NiAl [Pm-3m], free-standing 3.04 nm thick (110) film, 15 atomic layers, with 8.6 O atoms/nm² adsorbed in an ordered layer on the top face; DFT-r2SCAN; Fermi-level DOS normalized per conductor atom 0.407 states/(eV atom)
elementary step *SiF₃ → *SiF₂ + *F on the Si/Ti-terminated (131) facet of TiSi₂ (C54 structure, a < b < c); rev-vdW-DF2 (remark: this method missed its lab check); transition-state energy relative to the adsorbed reactant 0.12 eV
bare TiN(100), reaction [C4H9S]* + MoF6 → F* + [C4H9S]MoF5* at a full inhibitor layer of butanethiol (bound by BuSH → C4H9S* + ½ H2; 5.6 per nm²), 1.78 nm² cell, gas at 10 Pa; transition-state theory on r2SCAN+rVV10 (remark: not checked against measurements; from a constrained structure, not a true saddle; in the adsorbed product the ligand only bridges to the surface; other bonds change too; the reference layer relaxed to a lower form; the top may be a constrained point on the way into the layer; with estimated vibrations); log10 of the reverse rate constant in s⁻¹ at 400 °C -4.5
adsorbed HCOOH on an isolated S-deficient MoS₂ monolayer, one out of every 16 upper-face S atoms being absent, molecular adsorption, coverage 0.72 nm⁻²; r2SCAN+rVV10; adsorption-induced deformation energy of the surface 0.00 eV; ΔE_def of the adsorbate 0.01 eV; interaction energy between the distorted adsorbate and distorted surface -0.35 eV; nonlocal correlation contribution to the adsorption energy (dispersion) -0.18 eV; change in zero-point energy upon adsorption 0.02 eV; harmonic wavenumber of the highest-frequency adsorbate mode 3564 cm⁻¹
GaP (gallium phosphide) [P6₃mc], I1 stacking fault on (0001), periodic images 48 Å apart; TASK on r2SCAN geometries (remark: not checked against measurements; a shift away from the gap comes only from the repetition); theoretical decrease in band gap -0.014 eV; ΔE_VBM (E_VBM minus that of the perfect crystal) -0.005 eV; conduction band offset relative to the perfect crystal (positive upward) 0.010 eV
atomic F adsorbed on α-quartz SiO2(10-10) with 7.6 vicinal silanols per nm², coverage 0.76 per nm²; r2SCAN+rVV10; Bader charge on the adsorbate (net, positive for electron loss) -0.86 e; vacuum level shift upon adsorption 0.11 eV; adsorbate spin magnetic moment from Hirshfeld partitioning (absolute value) 0.03 μ_B
cyclo[CH₂CH₂CH₂CH₂CH₂CH₂]* + * → cyclo[CH₂CH₂CH₂CH₂CH₂CH]* + H* over Ru(101̄1); rev-vdW-DF2 (remark: not checked against measurements); ΔE_rxn (species adsorbed separately) -0.34 eV
(Sc, H) co-doped anatase TiO₂ (1 Sc_Ti + 1 H_i in 8 f.u.), T = 0 K, single domain, strain fixed at the zero-stress geometry, most favorable configuration found, SG Cm, ideal anatase cell axes, a ≤ b; r2SCAN+rVV10 with PBEsol's Born charges and ε∞ (remark: this method missed its lab check); mean static dielectric constant ε0 43.2; static dielectric constant along a 53.9; static dielectric constant along b 52.0; total (ionic + electronic) dielectric constant in the c direction 23.7